r²SCAN run on Ti4CN3 (I4/mmm) finished: mass density = 5.29 g/cm³, cohesive energy E_c = 6.82 eV/atom, density of states at the Fermi level = 0.305 per eV per atom
HSE run on NaSbTe2 (R-3m) finished: ν of the strongest IR band at the HSE06 level = 52 cm^-1, integrated molar absorption coefficient of the strongest IR line at the HSE06 level = 1823 km/mol per formula unit, volume-normalized sum of all IR mode intensities calculated with HSE06 = 17.59 km/mol per Å³, strongest IR line intensity normalized to the sum of all IR intensities, calculated with HSE06 = 82 %, HSE06 maximum zone-center phonon frequency without the non-analytical term correction = 168 cm^-1
r2SCAN+rVV10 run on Ta4CoAs (P4/nbm) (remark: the magnetic order is undecided) finished: max. atomic moment = 0.54 μ_B, saturation magnetic polarisation J_s = 0.00 T, spin polarization ratio at the Fermi energy (absolute value) = 0.00 %, energy of the lowest non-ferromagnetic order relative to the ferromagnetic state = -3 meV per magnetic atom
DD-RSH-CAM with spin-orbit coupling run on trigonal Se (P3121) finished: theoretical band gap = 1.63 eV; vs observed: band gap 1.8 eV (0 K)
DD-RSH-CAM with spin-orbit coupling run on Al2GeTe (I-42d) finished: theoretical band gap = 1.52 eV
HSE run on NaAgGa2O4 (I-4) finished: theoretical band gap = 2.46 eV
the Bethe-Salpeter equation (on r2SCAN's bands) run on Pb7TeBr12 (R-3) finished: BSE binding energy of the lowest singlet exciton = 0.259 eV, E(first non-dark singlet) − E(S_1) = 0.000 meV, splitting between the lowest singlet and the lowest bright exciton = 0.000 meV
r²SCAN run on Y4NiAu3 (Amm2) finished: ΔE_f = -0.80 eV/atom
Boltzmann equation in the hybrid HSE06+D3 run on AlAsO3 (R-3) (remark: relaxed again to a c axis 7% shorter than its try's) finished: coherence (tunnelling) conductivity normalised to total κ_L at 300 K (HSE06 + BTE) = 1.00 %, average fractional linewidth Γ/ω at T = 300 K from the HSE06 phonon BTE = 0.80 %, directionally averaged HSE06 κ_L at 300 K = 37.23 W m-1 K-1
HSE run on monoclinic LaTaO4 (P21/c) finished: theoretical minimum direct band gap = 5.17 eV
r²SCAN run on Ba2Bi2O5 (P21/c) finished: largest principal value of the r2SCAN BTE lattice thermal conductivity tensor at 300 K = 1.59 W m-1 K-1
phonons at Γ and the response to a field (r2SCAN) run on Na3Cd2Cl7 (Cmc21) finished: static dielectric constant ε_s (AMSET input) = 9.8, effective polar-mode energy E_po = 22 meV
r2SCAN+rVV10 run on AgZnGaTe3 (C2221), (011) surface finished: specific surface energy = 0.41 J/m²
derived from AMSET without the carriers' screening of phonons (r2SCAN's bands fitted to HSE06's, with spin-orbit coupling), and from the phonons' Boltzmann equation (r2SCAN) run on ordered Mg0.5Cd0.5O (Pna21), temperature: 900, bands: hse06, carriers: electrons, doping: 19 finished: peak n-type ZT at 900 K with the lattice thermal conductivity scaled from 300 K = 0.0733
r2SCAN+rVV10 run on CaTi2O5 (Pbam) finished: mass density = 3.83 g/cm³, formation energy with respect to competing phases = 2 meV atom⁻¹, cohesive energy E_c = 6.75 eV/atom
r²SCAN run on Ag2Mg2F7 (Fd-3m) finished: mass density = 4.88 g/cm³, formation energy with respect to competing phases = 15 meV atom⁻¹, cohesive energy E_c = 4.05 eV/atom, density of states at the Fermi level = 0.22 per eV per atom
r²SCAN run on (100) NaAu4In2 surface (I4/mcm) finished: specific surface energy = 0.57 J/m²
r2SCAN+rVV10 run on CoPd2Te2 (Ibam) finished: modulus of rigidity = 44 GPa, modulus of elasticity = 119 GPa
r2SCAN+rVV10 run on Ta7W (R-3m), (01-12) surface finished: specific surface energy = 2.99 J/m²
HSE run on Ca2TmSbO6 (R-3) (remark: 4f levels left out) finished: theoretical band gap = 5.80 eV
hybrid HSE06, quasi-harmonic to first order run on Pb3GeO8 (Immm) finished: axial TEC (1/c)(dc/dT) at 300 K from HSE06 = 9.4 10⁻⁶/K
r2SCAN+DMFT at 600 K with a fixed double counting, paramagnetic, with an assumed rate for phonons run on Ni2In-type MnNiGa finished: DMFT-calculated specific electrical resistance at 600 K = 140 micro-ohm cm, S(600 K) from paramagnetic DMFT = 22 μV/K
r2SCAN+U run on calcite-type FeBO3 finished: max. atomic moment = 4.05 μ_B, saturation magnetic polarisation J_s = 0.00 T, energy of the lowest non-ferromagnetic order relative to the ferromagnetic state = -111 meV per magnetic atom; vs observed: ordered moment 4.7 μB (for Fe, 77 K), saturation magnetisation 0.0115 T (300 K, weak net magnetisation of antiferromagnet)
r2SCANh, of the electrons alone, at long wavelengths run on SrGa2B2O7 (Cmcm) finished: optical birefringence = 0.068, refractive index = 1.707
HSE run on CaCdO2 (Pmma) (remark: without LO-TO splitting) finished: highest optical phonon frequency at Γ = 467 cm^-1
r²SCAN run on thiospinel CuZr2S4 finished: √⟨v_F²⟩ = 4.56 10⁵ m/s, plasma frequency for light polarized along a = 3.24 eV, ω_p,b = 3.24 eV, plasma frequency along the c axis = 3.24 eV
isotropic Eliashberg theory in r2SCAN run on ordered Hf1.5Zr0.5N (C2/m) finished: superconducting T_c within the isotropic approximation to Eliashberg theory = 2.8 K
r²SCAN run on (100) DyHg6 surface (P4/mmm) finished: specific surface energy = 0.51 J/m²
r²SCAN run on Sc6Ni2Cd (Immm), (101) surface, no spin finished: workfunction = 3.65 eV
r²SCAN run on Ni4CuAl3 (P4/mmm) finished: ΔE_f = -0.51 eV/atom
r2SCANh run on Sr4Ta2O9 (P-3c1) finished: ΔE_f = -3.24 eV/atom
r²SCAN run on Ni6GaSi (Fm-3m) finished: bulk elastic modulus = 222 GPa